Computed values

one S atom on free-standing graphene with a single C vacancy whose 3 rim atoms are replaced by N by HSE06-D3(BJ) on r2SCAN+rVV10 geometries (remark: r2SCAN+rVV10 missed the one such barrier measured; bonds of the sheet break open; the atom probably desorbs more easily than it passes; partly strain, at r2SCAN+rVV10's lattice constant) -> energy barrier from its landing spot through the sheet to the opposite side 3.29 eV
lone strontium atom on a free-standing one-layer 1H-MoTe₂ membrane with one vacant Te column (two Te atoms missing) by rev-vdW-DF2 on r2SCAN+rVV10 geometries (remark: not checked against measurements; leaving the opening costs more) -> trans-sheet penetration energy barrier measured from the as-landed position 1.87 eV, through-plane migration barrier across the sheet from the deepest site 2.22 eV